PBEsol gives a neutral Tl-on-Si antisite in Tl2MnSiSe4 (I-42m) (32-atom cell) (remark: not the ground state) a net spin magnetisation per cell of 19 Bohr magnetons and a largest atomic spin magnetic moment of 4.102 Bohr magnetons.
MGGAC gives a Mg_{Ti} center in rhombohedral BaTiO3 (1 in 7) a net spin magnetisation per cell of 1.996 Bohr magnetons and a largest atomic spin magnetic moment of 0.110 Bohr magnetons.